KAgCl$_{3}$ in #167 ((0001) in-plane biaxial strain of -1.6%) was studied in GGA-PBEsol, where its density of states within about 0.2 eV of the Fermi energy equals 0.247 states/eV per atom, its strain-induced change in total energy equals 2.037 meV per atom and its average in-plane stress (tensile positive) equals -0.796 GPa. Within HSE06, H$_{8}$N$_{2}$ClF in #216 (pressurized to 2.5 GPa) is found to have an electron band mass of 0.44 m_0. Within r²SCAN, CdSc$_{2}$SnO$_{6}$ in #146 (-0.5% strain applied along the [0001] axis) is found to have a theoretical lowest direct bandgap of 3.314 eV. ZnAl$_{2}$Se$_{4}$ (zinc aluminum selenide) in #166 was studied in rev-vdW-DF2, where its directional harmonic mean hole mass ⟨1/m$_{h}$*⟩⁻¹ equals 0.668 m_0. Within vdW-DF2, NbCu$_{3}$ in #225 (remark: doubtful: it includes the strain energy of another functional's geometry) is found to have a ΔH$_{f}$ of 0.16 eV per atom. EuAu in #63 ((001) in-plane biaxial strain of -1.6%) was studied in GGA-PBEsol, where its magnetic moment equals 3.56 μ_B/atom. Within PET-OMat-S (machine-learned potential), CoPd$_{3}$Ge$_{2}$ in #156 (remark: without LO-TO splitting) is found to have a highest Γ-point phonon frequency of 253 cm-1. Rh$_{10}$TiGe$_{5}$ in #6 was studied in PET-OMAD-S (machine-learned potential), where its lowest zone-centre optic mode frequency (negative when imaginary) equals 60.78 cm-1.